First-principles data

Ag1 In1 Mg2 Te4 (space group I$\bar{4}$2m)
functional: r²SCAN
volume: 33.9 Å³ per atom

alpha-AgSO$_{4}$ (space group C2/c)
functional: HSE06
calculated least direct gap: 1.95 eV

chalcopyrite MgSiAs$_{2}$ (1 1 0)
functional: r²SCAN
ionization energy: 5.46 eV

Sb4 Se8 Si1 (space group F$\bar{4}$3m)
functional: r²SCAN+rVV10
formation energy: -0.30 eV per atom

Bi2O2S (space group Pnnm)
functional: HSE06 (on a learned potential's structures, which DFT didn't relax again where its forces were small, with any size correction from that potential's own relaxations, and in HSE06's lattice)
migration barrier for O by vacancies along the easiest path, by HSE06: 0.42 eV

chalcopyrite CuGaTe2 (space group I-42d)
functional: r²SCAN+rVV10
density: 5.98 g/cm³
energy above competing phases: -34 meV/atom
cohesive energy: 3.35 eV/atom
experiment: density 5.87 g/cm³ (chalcopyrite), cohesive energy 3.239 eV per atom (heat of atomization)

O4 Sm1 Ta1 (space group C2/c)
functional: r²SCAN
static permittivity that screens a point charge: 17.8

La2 Mg1 Mn1 O6 (space group P2$_{1}$/c)
functional: r²SCAN+U
bulk modulus: 157 GPa